First-principles data

With DFT (r2SCAN), we obtain for PdRu₅V₄ in P4/mmm a resistivity–mean free path product along the worst axis of 41.8 ×10⁻¹⁶ Ω m² and a current spin polarization of 4 %.
With DFT (r2SCAN), we obtain for GeLaPt₃ in Cmcm a magnitude of e²qQ/h at the Ge site of 30.7 MHz and a highest ν_NQR(Ge) of 4.97 MHz.